Simulation summary

At the r²SCAN on r²SCAN+rVV10 geometries level, reacted Mo(CO)6 (split into C4MoO4 (on Ti), C (on Ti), O (on Ti) and CO (on Ti)) on bare Ti(0001) surface (θ = 0.84 nm⁻²) (remark: other products may be lower) shows a work function of the adsorbate-covered surface of 4.61 eV.
At the r²SCAN on r²SCAN+rVV10 geometries level, reacted NF3 (split into N (on Ta) and 3 × F (on Ta)) on bare Ta(110) surface (θ = 0.81 nm⁻²) (remark: other products may be lower) shows a work function of the adsorbate-covered surface of 4.62 eV.
According to r²SCAN on r²SCAN+rVV10 geometries, the adsorbed product of the step SiH3* → SiH2* + H* (earlier: SiH3(NiPr2) dissociates at its bond to NiPr2) on pristine TiN(100) (θ = 0.86 nm⁻²) (remark: the product may have lower forms) has a work function of the adsorbate-covered surface of 3.30 eV.
At the r²SCAN on r²SCAN+rVV10 geometries level, reacted NO (split into N (on Al) and O (on Al)) on bare Al(111) surface (θ = 0.91 nm⁻²) (remark: other products may be lower) shows a work function of the adsorbate-covered surface of 4.15 eV.
According to r²SCAN on r²SCAN+rVV10 geometries, intact adsorbed Hf(NMe2)4 on bare, unpassivated NiSi(010) (space group No. 62, Pnma setting, b shortest) (θ = 0.44 nm⁻²) (remark: the thin slab distorts; the surface is metastable, as it has a lower form; partly dissociated, with a bond stretched by over 18%) has a work function of the adsorbate-covered surface of 3.81 eV.
At the r²SCAN on r²SCAN+rVV10 geometries level, intact adsorbed GaEt3 on bare Rh(111) surface (θ = 1.01 nm⁻²) (remark: at best metastable, as a reacted form is lower) shows a work function of the adsorbate-covered surface of 3.93 eV.
According to r²SCAN on r²SCAN+rVV10 geometries, reacted H2O2 (split into 2 × OH (on Pt)) on bare Pt(111) surface (θ = 0.94 nm⁻²) (remark: other products may be lower) has a work function of the adsorbate-covered surface of 5.71 eV.